Computed values

With PBEsol on HSE06 geometries, we obtain for the $\mathrm{B_{Si}}$-$\mathrm{N_{O}}$ complex in hafnon (HfSiO$_4$) (charge +3, spin 1/2, about C1 symmetry, nucleus: Si with 4 O at 1.62 to 1.64 Å, 3.06 Å from the atom with the most spin) a net spin on the atom (in its Voronoi cell) of 0.001 electrons.